First-principles data

compound, functional, result
"zinc-doped GaSb with a dopant concentration of 10^18.7 cm⁻³, annealed at 400 °C after growth at 700 °C, an anion share of 0.6 and a hydrogen partial pressure of 10^−1 bar", VASP (PBEsol), log10 of the free hole concentration p in cm⁻³ 19.50; acceptor ionisation energy 0.0105 eV; log10 of the compensating charge density in e/cm³ 14.83; supersaturation of the dopant -0.846 eV
"Ge:Ga (N_Ga = 10^20.22 cm⁻³, T_growth = 800 °C)", "HSE (25% exact exchange in Si, 33% in Ge) defect energies with mass action", log10 of the free hole concentration p in cm⁻³ 20.22; supersaturation of the dopant -0.303 eV
"Si:Ga (N_Ga = 10^19.8 cm⁻³, T_growth = 1100 °C)", "HSE (25% exact exchange in Si, 33% in Ge) defect energies with mass action", log10 of the free hole concentration p in cm⁻³ 19.80; log10 of the compensating charge density in e/cm³ 13.64; supersaturation of the dopant -0.0542 eV
"GaAs with 10% GaP, doped with 10^16.91 cm⁻³ Be, grown at 800 °C with anion share 0.5", our DFT code (r²SCAN), log10 of the free hole concentration p in cm⁻³ 16.89; supersaturation of the dopant -1.35 eV